DFT results

HSE06 predicts that an O interstitial in cesium lithium titanium oxide (Cs3LiTi7O16) (P1, triclinic) has a (2+/1+) defect level above the top of the valence band of 0.66 eV, a (2+/1+) defect level below the bottom of the conduction band of 3.90 eV, a (1+/0) defect level above the top of the valence band of 1.58 eV, a donor ionization energy (1+/0) of 2.98 eV, a (0/2−) defect level above the top of the valence band of 2.46 eV and a (0/2−) defect level below the bottom of the conduction band of 2.10 eV.
HSE06 gives vanadium substituting for Ca in fluorite calcium difluoride an acceptor ionization energy (0/1−) of 8.99 eV and a (0/1−) defect level below the bottom of the conduction band of 0.46 eV.